{"formula": "diamond-cubic Ge", "sg": "Fd-3m", "case": "Bi on Ge's site next to C on Ge's site, at the measured lattice, charge 0, C3v symmetry", "xc": "RPBE", "remark": "the cell may be too small", "⟨d(C–Ge)⟩ (defect C, 3 neighbors, 64-site cell, 1 k-point) [Å]": 2.061}